Computed values

[rVV10] Pt2In (Fm-3m, no. 225), P = 15 GPa (remark: doubtful: it includes the strain energy of another functional's geometry): ΔH relative to P63/mmc = 418.1 meV per atom